Calculated properties

Crystal	System	Theory	Bond angle ∠(Cl–C–H) [deg]
gaseous CHClBr2	name: dibromochloromethane	ωB97X-D3(BJ)	108